DFT results

When interstitial Au at the perfect 60° dislocation in Si in Fd-3m (Burgers vector 1/2⟨110⟩, line along ⟨110⟩, glide plane (111), core structure: glide set, with a 5/7 ring and its core atoms paired along the line, one defect per 15.4 Å of line) is calculated with HSE06 on r²SCAN geometries (remark: not checked against measurements), the stable q (core site, EF − EV = Eg/2) is 1 e, the equilibrium charge state q in the bulk for EF = E_VBM + Eg/2 is 1 e, the charge transition level ε(+1/-1) at the dislocation core, relative to the bulk VBM is 0.60 eV and the Fermi level above the bulk VBM at which the defect in the bulk changes between charge states +1 and -1 is 0.95 eV.